Simulation summary

[GGA-PBE] Ru3IrCo3 (No. 156), -3% uniaxial strain parallel to [0001]: mean atomic volume = 12.6 Å³/atom
[PBE+D3(BJ)] MgCdZn2S4 (No. 156), +0.75% uniaxial strain parallel to [11-20]: CBM effective mass = 0.18 m_e
[r2SCAN meta-GGA] RuIn3 (P42/mnm): mean atomic volume = 22.6 Å³/atom
[GGA-PBEsol] Fe2STe, two-dimensional (2D) nanosheet (remark: doubtful): a-axis length = 3.654 Å, unit-cell parameter b = 7.248 Å, nearest-neighbor distance averaged over all atoms = 2.201 Å, geometric thickness (center to center of the outermost atoms) = 3.242 Å, minimum first-shell distance around S = 2.114 Å, d_max from S to its first coordination shell = 2.157 Å
[GGA-PBE] Li2CdNb2O7 (No. 139), at the lattice parameters of Li2SrNb2O7 (remark: doubtful): hole effective mass (harmonic mean over directions) = 2.267 m_e
[GGA-PBE] MnWSi2 (No. 38): density of states N(E) averaged over approximately EF ± 0.2 eV = 0.655 states/eV per atom, avg. Fermi velocity vF = 2.587 10⁵ m/s
[PBE+U] RbCo2F6 (Imma): a-axis length = 7.362 Å, unit-cell parameter b = 7.398 Å, c lattice constant = 10.28 Å
[revPBE] hafnium oxide (HfO2) (No. 137), at 9 GPa: theoretical band-gap energy = 4.65 eV [experimental value: HfO2 (monoclinic, P21/c) at ambient pressure: band gap 5.8 eV]
[GGA-PBEsol] vacancy-ordered double perovskite cesium hafnium iodide, +1% (110) biaxial strain: strain energy per atom = 0.579 meV/atom, average in-plane normal stress (+ tensile, − compressive) = 0.211 GPa
[GGA-PBEsol] Cu2CN2 (I4/mmm), -1.5% biaxial strain in the (100) plane (remark: without LO-TO splitting): maximum zone-center phonon frequency (no LO-TO splitting) = 1986 cm-1
[DFT-LDA] boron nitride (BN) (No. 187), +0.5% uniaxial strain parallel to [11-20]: lowest zone-center optical phonon frequency (negative if imaginary) = 59.38 cm-1
[GGA-PBE] B2Te5 (I4/m) (remark: doubtful): hole effective mass (harmonic mean over directions) = 0.611 m_e
[revTPSS] LaTi2BiO6 (R32) (remark: doubtful: it includes the strain energy of another functional's geometry): ΔHf = -2.67 eV per atom
[PET-OMat-S (machine-learned potential)] PbSi2C3 (No. 186), +3% biaxial strain parallel to (11-20), zero out-of-plane strain: strain energy per atom = 26.54 meV/atom, average in-plane normal stress (+ tensile, − compressive) = 10.26 GPa
[SevenNet-0 (machine-learned potential)] Cs3FeF6 (No. 225): mean atomic volume = 22.3 Å³/atom
[AM05] W2GeSiO8 (No. 82) (remark: doubtful: it includes the strain energy of another functional's geometry): ΔHf = -1.92 eV per atom
[SevenNet-0 (machine-learned potential)] alpha-SnO (P4/nmm) (remark: doubtful: it includes the strain energy of another functional's geometry): ΔHf = -1.31 eV per atom [experimental value: formation enthalpy -68.4 kcal/mol (single crystal, 298 K)]
[r2SCAN meta-GGA] Ru2Co2Ni (No. 160) (remark: doubtful: it includes the strain energy of another functional's geometry): ΔHf = 0.16 eV per atom
[GGA-PBEsol] Ba4Mg2In2Si3Ge (No. 42), -1% uniaxial strain parallel to [001]: a-axis length = 9.169 Å, unit-cell parameter b = 9.897 Å, c lattice constant = 15.67 Å, ρ = 4.599 g/cm3, nearest-neighbor distance averaged over all atoms = 2.933 Å, minimum first-shell distance around Ba = 3.580 Å
[GGA-PBEsol] Ru2Si (No. 62): density of states N(E) averaged over approximately EF ± 0.4 eV = 0.773 states/eV per atom
[PBE+D3(BJ)] TaMoS4 (No. 187): mean atomic volume = 18.0 Å³/atom
[TPSS] brownmillerite Sr2In2O5 (No. 46), +0.8% uniaxial strain parallel to [100]: CBM effective mass = 0.30 m_e
[PBE+D3(BJ)] BeBrCl (Pbam): hole effective mass (harmonic mean over directions) = 2.071 m_e
[GGA-PBE] Cs6ZnSnSe6 (No. 8) (remark: doubtful): hole effective mass (harmonic mean over directions) = 5.362 m_e
[GGA-PBE] KNaTiF6 (No. 216): Voigt–Reuss–Hill shear modulus = 16.46 GPa, E_Hill = 42.20 GPa, C11 = 64.24 GPa, C12 = 16.22 GPa, C44 = 12.74 GPa
[PET-OMAD-S (machine-learned potential)] TiTa2NbRu4 (No. 65), at 8 GPa: mean atomic volume = 14.7 Å³/atom
[MACE-MPA-0 (machine-learned potential)] In2GaAlS6 (R3): bulk modulus = 71 GPa
[MS2] VWCN (No. 25): density of states N(E) averaged over approximately EF ± 0.2 eV = 0.123 states/eV per atom
[BLYP] Mg14AlSb (No. 187), -3.6% biaxial strain parallel to (10-10), zero out-of-plane strain (remark: doubtful): density of states N(E) averaged over approximately EF ± 0.4 eV = 0.365 states/eV per atom, strain energy per atom = 17.16 meV/atom
[rev-vdW-DF2] H12CuGeN2O6 (No. 2), at the lattice parameters of H12CuSnN2O6: hole effective mass (harmonic mean over directions) = 2.903 m_e, maximum site-projected spin moment = 0.572 Bohr magnetons
[SCAN] 211 MAX phase vanadium aluminum carbide, -2% (0001) biaxial strain: theoretical band-gap energy = 0.00 eV [experimental value: unstrained V2AlC (MAX phase, P63/mmc): band gap 0 eV (a metal, no gap)]
[DFT-LDA] CdZnTe2 (No. 160), -2.25% (0001) biaxial strain: mean atomic volume = 29.0 Å³/atom